Simulation summary

With optB88-vdW//rev-vdW-DF2, we obtain for the reaction Ru(cymene)(chd)* + O* → Ru(cyclo[CH2CHCHCHCHCH])(cymene)* + OH* on Ru(0001) precovered with 5.0 O per nm² (1.59 nm² cell, chd: 1,3-cyclohexadiene, cymene: p-cymene) (remark: the same calculation in rev-vdW-DF2 missed its lab check on clean surfaces' barriers; the clean surface's cell may differ in width) an energy of the transition state less that on the clean surface, both relative to the gas of 0.14 eV.

With optB88-vdW//rev-vdW-DF2, we obtain for the reaction Rh(C2H4)2(acac)* → Rh(C2H4)2* + acac* on Rh(111) precovered with 6.4 CH3 per nm² (1.57 nm² cell, acac: acetylacetonate) (remark: the same calculation in rev-vdW-DF2 missed its lab check on clean surfaces' barriers; the barrier may be too high, as the path starts above the reactants' lowest state; the saddle is mainly another motion than the bond's breaking; it binds differently on the clean surface) an energy of the transition state less that on the clean surface, both relative to the gas of 2.48 eV.